| Crystal | Symmetry | Functional | Result |
|---|---|---|---|
| CrNbSe4 | P2/m | r2SCAN+rVV10 | Nb NQCC (absolute value) 45.6 MHz; highest NQR transition frequency for Nb 7.47 MHz |
| V3W | P4/mmm | DFT (r2SCAN) | 3d orbital population per V atom (occupied states) 3.9; mean energy of the filled vanadium 3d states measured from the Fermi level -1.47 eV; 5d orbital population per W atom (occupied states) 5.1; mean energy of the filled tungsten 5d states measured from the Fermi level -2.22 eV |
| hexagonal SnOsPa | P-62m | DFT (r2SCAN) | formation energy from the elements -0.45 eV per atom |
| Ca3Hf2NbN6 | C2/m | DFT (r2SCAN) | hyperbolic bandwidth 0.00 eV; average interband ε₂ between 800 and 2500 nm 0.83 |
| LaCoN3 | P-1 | DFT (r2SCAN) | C24 14.4 GPa; C25 9.9 GPa; C26 -12.2 GPa; C34 34.8 GPa; C35 21.5 GPa; C36 15.5 GPa |
| tetragonal Zn4Ag2Ca | I4/mmm | DFT (r2SCAN) | position of the reflectivity dip 570 nm; reflectance at the dip minimum 48 % |
| triclinic TiPb2CsCl8 | P-1 | r2SCAN+U+rVV10 | average Bader charge of Cs 0.89 e; average Bader charge of Pb 1.34 e; average Bader charge of Ti 1.92 e; average Bader charge of Cl -0.68 e |
| PbBi2Nb2O9 | I4/mmm | DFT (r2SCAN) | zz component of the Nb electric-field-gradient tensor in its principal axis system 1.41 ×10²¹ V/m²; asymmetry parameter of the electric field gradient at Nb 0.00; Nb NQCC (absolute value) 10.9 MHz; highest NQR transition frequency for Nb 1.82 MHz |
| monoclinic DyLa2Rb3Se6 | C2/m | r2SCAN+rVV10 | electron effective mass along [010] 0.57 m_e; m_e* at 6° from a 0.59 m_e; electron effective mass in a direction tilted 6 degrees from the perpendicular to the ab plane 0.69 m_e |
| orthorhombic Li5PSe4F2 | Amm2 | DFT (r2SCAN) | nearest-neighbour Li–F distance 1.82 Å; nearest-neighbour P–Se distance 2.20 Å |
| tetragonal Au5Y4La | P4/mmm | DFT (r2SCAN) | CIE L* 74; a* 0.00; yellowness (b*) 14; C* (CIELAB color) 14 |
| orthorhombic EuBaNaSi3O9 | P212121 | r2SCAN shifted to the HSE06 gap | photon energy hν at the 1 per micron onset of direct absorption 3.79 eV; theoretical E_onset − E_g 0.03 eV; photon energy hν at the 10 per micron onset of direct absorption 9.32 eV; direct optical absorption coefficient α at λ = 589 nm 0.00 per μm; ideal solar cell efficiency η (thickness L = 0.5 μm, direct absorption) 0.2 % |
| Na3Rh2VSe6 | C2/m | r2SCAN shifted to the HSE06 gap | theoretical E_onset − E_g 0.12 eV; photon energy hν at the 10 per micron onset of direct absorption 1.80 eV; direct optical absorption coefficient α at λ = 589 nm 12 per μm; ideal solar cell efficiency η (thickness L = 0.5 μm, direct absorption) 27.1 % |
| K3Y2BiS6 | C2/m | r2SCAN+rVV10 | nearest-neighbour Y–S distance 2.76 Å; nearest-neighbour Bi–S distance 2.83 Å; nearest-neighbour K–S distance 3.13 Å |
| K9BiP4S16 | P21212 | DFT (r2SCAN) | band gap E_g neglecting spin-orbit coupling (r2SCAN) 2.34 eV |
| monoclinic Ba2PdP2O8 | C2/m | DFT (r2SCAN) | average Bader charge of Ba 1.69 e; average Bader charge of Pd 0.98 e; average Bader charge of P 3.85 e; average Bader charge of O -1.51 e |
| monoclinic Sc2CeCs2S6 | C2/m | r2SCAN+rVV10 | 5p orbital population per Cs atom (occupied states) 6.0; occupied Cs 5p band centre relative to the VBM -7.78 eV; 5d orbital population per Ce atom (occupied states) 2.2; 4f orbital population per Ce atom (occupied states) 1.0; occupied Ce 4f band centre relative to the VBM -0.58 eV; 3d orbital population per Sc atom (occupied states) 1.6 |
| orthorhombic C10H8CdCl2N2 | Pban | r2SCAN+rVV10 | zz component of the Cl electric-field-gradient tensor in its principal axis system -6.31 ×10²¹ V/m²; asymmetry parameter of the electric field gradient at Cl 0.01; Cl NQCC (absolute value) 12.5 MHz; highest NQR transition frequency for Cl 6.23 MHz |
| monoclinic GaPd2Sr8 | Cm | DFT (r2SCAN) | m(Ga) 0.22 μ_B |
| double perovskite IrZnLa2O6 | - | DFT (r2SCAN) | bulk modulus B_0 169 GPa |
| hexagonal PbPdLi | P63/mmc | DFT (r2SCAN) | 4d orbital population per Pd atom (occupied states) 9.4; mean energy of the filled palladium 4d states measured from the Fermi level -3.01 eV; 6s orbital population per Pb atom (occupied states) 1.6; mean energy of the filled lead 6s states measured from the Fermi level -8.89 eV; 6p orbital population per Pb atom (occupied states) 2.8; mean energy of the filled lead 6p states measured from the Fermi level -2.76 eV |
| CaPtGe2Si | I4mm | DFT (r2SCAN) | average Bader volume of Ca 13.8 Å3; average Bader volume of Pt 26.2 Å3; average Bader volume of Ge 18.6 Å3; average Bader volume of Si 17.6 Å3 |
| orthorhombic BiCo5Sc12 | Immm | DFT (r2SCAN) | average Bader charge of Co -2.26 e; average Bader charge of Bi -2.06 e |
| monoclinic SrB2O6H4 | C2/c | DFT (r2SCAN) | m_e* at 15° from a 0.53 m_e; electron effective mass along [010] 0.56 m_e; electron effective mass in a direction tilted 15 degrees from the perpendicular to the ab plane 0.59 m_e |